Computed values

[RPBE//r²SCAN+rVV10] clean dimer-reconstructed Si(001)-2×1, four dimers per supercell, neutral S atom on Si's site, periodic surface cell, 1.18 nm² (remark: r2SCAN+rVV10 missed its lab check): segregation energy from the ninth atomic layer to the top atomic layer (negative if favourable) = -2.94 eV, segregation energy from the ninth atomic layer to the second atomic layer (negative if favourable) = -1.04 eV, segregation energy from the ninth atomic layer to the third atomic layer (between the dimer rows) (negative if favourable) = -0.28 eV, segregation energy from the ninth atomic layer to the third atomic layer (under a dimer row) (negative if favourable) = -0.99 eV
[RPBE//r²SCAN+rVV10] Br-covered Si(001)-2×1, neutral Sn atom on Si's site, 2.36 nm² cell (remark: r2SCAN+rVV10 missed its lab check): segregation energy from the ninth atomic layer to the top atomic layer (negative if favourable) = -0.30 eV, segregation energy from the ninth atomic layer to the second atomic layer (negative if favourable) = -0.09 eV, segregation energy from the ninth atomic layer to the third atomic layer (between the dimer rows) (negative if favourable) = -0.20 eV, segregation energy from the ninth atomic layer to the third atomic layer (under a dimer row) (negative if favourable) = 0.06 eV, segregation energy from the ninth atomic layer to the fourth atomic layer (between the dimer rows) (negative if favourable) = -0.18 eV, segregation energy from the ninth atomic layer to the fourth atomic layer (under a dimer row) (negative if favourable) = 0.12 eV
[r²SCAN+rVV10] H-covered diamond(001)-2×1, neutral Si atom on C's site, 1.01 nm² cell (remark: this method missed its lab check): segregation energy from the ninth atomic layer to the top atomic layer (negative if favourable) = -3.16 eV, segregation energy from the ninth atomic layer to the second atomic layer (negative if favourable) = -2.08 eV, segregation energy from the ninth atomic layer to the third atomic layer (between the dimer rows) (negative if favourable) = -1.89 eV, segregation energy from the ninth atomic layer to the third atomic layer (under a dimer row) (negative if favourable) = 0.23 eV, segregation energy from the ninth atomic layer to the fourth atomic layer (between the dimer rows) (negative if favourable) = -1.07 eV, segregation energy from the ninth atomic layer to the fourth atomic layer (under a dimer row) (negative if favourable) = 0.79 eV
[HSE06-D3(BJ)//r²SCAN+rVV10] clean Si(001)-2×1, strained by −3.0% in its plane, neutral Ga atom on Si's site, 2.22 nm² cell (remark: r2SCAN+rVV10 missed its lab check; its electronic state is in doubt; may include the trapping of the dopant's carrier): segregation energy from the ninth atomic layer to the top atomic layer (negative if favourable) = -1.24 eV, segregation energy from the ninth atomic layer to the second atomic layer (negative if favourable) = -0.60 eV, segregation energy from the ninth atomic layer to the third atomic layer (between the dimer rows) (negative if favourable) = -0.26 eV, segregation energy from the ninth atomic layer to the third atomic layer (under a dimer row) (negative if favourable) = -0.59 eV, segregation energy from the ninth atomic layer to the fourth atomic layer (between the dimer rows) (negative if favourable) = -0.18 eV, segregation energy from the ninth atomic layer to the fourth atomic layer (under a dimer row) (negative if favourable) = -0.22 eV
[RPBE//r²SCAN+rVV10] clean Si(001)-2×1 at an in-plane strain of +3.0%, neutral N atom on Si's site, periodic surface cell, 2.51 nm² (remark: r2SCAN+rVV10 missed its lab check; a bare dimer is flat rather than buckled in some state; a structure isn't fully relaxed; includes a rearrangement of the surface; on this stretched face a flat dimer may be lower): segregation energy from the ninth atomic layer to the top atomic layer (negative if favourable) = -2.31 eV, segregation energy from the ninth atomic layer to the fourth atomic layer (between the dimer rows) (negative if favourable) = -0.01 eV, segregation energy from the ninth atomic layer to the fourth atomic layer (under a dimer row) (negative if favourable) = -1.88 eV
[rev-vdW-DF2//r²SCAN+rVV10] clean Ge(001)-2×1, strained by −3.0% in its plane, neutral Se atom on Ge's site, 1.20 nm² cell (remark: r2SCAN+rVV10 missed its lab check; may include the trapping of the dopant's carrier): segregation energy from the ninth atomic layer to the top atomic layer (negative if favourable) = -2.66 eV, segregation energy from the ninth atomic layer to the second atomic layer (negative if favourable) = -1.52 eV, segregation energy from the ninth atomic layer to the third atomic layer (between the dimer rows) (negative if favourable) = -0.59 eV, segregation energy from the ninth atomic layer to the third atomic layer (under a dimer row) (negative if favourable) = -1.18 eV, segregation energy from the ninth atomic layer to the fourth atomic layer (between the dimer rows) (negative if favourable) = -0.36 eV, segregation energy from the ninth atomic layer to the sixth atomic layer (negative if favourable) = -0.16 eV